Calculated properties

At the DFT-PBEsol level, a (100)-oriented VCu<sub>2</sub> surface (I4/mmm, No. 139) (8.8 Å thick layer) shows an E<sub>surf</sub> of 2.36 J m⁻². At the DFT-HSE06 level, a (100)-oriented SrZnOTe surface (Cmc2<sub>1</sub>, No. 36) (10.6 Å thick layer) shows an E<sub>surf</sub> of 0.46 J m⁻². According to SG4, a (010)-oriented RbGeF<sub>2</sub>Cl surface (P2<sub>1</sub>/m, No. 11) (9.0 Å thick layer) (remark: doubtful: it includes the strain energy of another functional's geometry) has an E<sub>surf</sub> of 0.10 J m⁻². At the optB86b-vdW level, a (101)-oriented alpha-cristobalite GeO<sub>2</sub> surface (12.3 Å thick layer) (remark: doubtful: it includes the strain energy of another functional's geometry) shows an E<sub>surf</sub> of 0.54 J m⁻². At the SG4 level, a (100)-oriented ZrNi<sub>2</sub>Al<sub>5</sub> surface (I4/mmm, No. 139) (10.0 Å thick layer) (remark: doubtful: it includes the strain energy of another functional's geometry) shows an E<sub>surf</sub> of 2.02 J m⁻². At the r2SCAN+SOC level, a (010)-oriented La<sub>3</sub>Pt<sub>3</sub>P<sub>2</sub> surface (Cmcm, No. 63) (11.0 Å thick layer) (remark: doubtful: it includes the strain energy of another functional's geometry) shows an E<sub>surf</sub> of 0.99 J m⁻². According to DFT-PBEsol, the (10-11) surface of Fe3Ga2 (R-3m) (4.2 Å film) has an E<sub>surf</sub> of 1.93 J m⁻². At the HSEsol level, the (100) surface of Ni6SnTeSe (I4mm) (5.6 Å film) (remark: doubtful: it includes the strain energy of another functional's geometry) shows an E<sub>surf</sub> of 1.06 J m⁻². At the PET-MAD-S 1.6 (machine-learned potential) level, a (100)-oriented La<sub>2</sub>Pt<sub>2</sub>In surface (P4/mbm, No. 127) (11.8 Å thick layer) shows an E<sub>surf</sub> of 1.20 J m⁻². According to DFT-PBEsol, a (100)-oriented BaIr<sub>2</sub>In<sub>5</sub> surface (Immm, No. 71) (10.9 Å thick layer) has an E<sub>surf</sub> of 0.97 J m⁻². At the PET-OMat-S (machine-learned potential) level, a (001)-oriented Rh<sub>2</sub>MoO<sub>6</sub> surface (P4<sub>2</sub>/mnm, No. 136) (4.5 Å thick layer) shows an E<sub>surf</sub> of 1.89 J m⁻². At the DFT-HSE06 level, the (110) surface of RhPdZnGa (F-43m) (4.2 Å film) (remark: doubtful: it includes the strain energy of another functional's geometry) shows an E<sub>surf</sub> of 1.39 J m⁻². According to DFT-PBEsol, the (001) surface of Zr3NbN3 (Cmcm) (6.9 Å film) has an E<sub>surf</sub> of 1.79 J m⁻². According to TM, a (110)-oriented HfPd<sub>2</sub>Cu surface (P4/mmm, No. 123) (9.4 Å thick layer) (remark: doubtful: it includes the strain energy of another functional's geometry) has an E<sub>surf</sub> of 1.81 J m⁻². According to PET-OMat-S (machine-learned potential), a (001)-oriented Ni<sub>2</sub>Cu surface (I4<sub>1</sub>/amd, No. 141) (5.2 Å thick layer) has an E<sub>surf</sub> of 2.05 J m⁻². At the DFT-HSE06 level, a (001)-oriented BaPdGa surface (P2<sub>1</sub>3, No. 198) (10.2 Å thick layer) (remark: doubtful: it includes the strain energy of another functional's geometry) shows an E<sub>surf</sub> of 0.69 J m⁻².